Computed values

With rev-vdW-DF2, we obtain for the band of the bend of SiH bonded to Ge and two Si (mixed with the bend of SiH bonded to three Si; 2 modes per cell) at the reacting site after the step SiH2Cl2(g) → SiHCl2* + H* (at two bonded surface atoms (bare Ge and bare Ge)) on otherwise H-passivated (110) surface of Si (supercell cross-section 1.3 nm²) (remark: not checked against measurements; the product may have lower forms) an infrared intensity (per cell, field normal to the surface) of 2.3 km/mol.